formula & symmetry & case & method & cell volume per atom [Å3/atom] \\
\hline
Al0.25Hf0.75B2 & P6/mmm & substitutionally disordered alloy & r²SCAN & 10 \\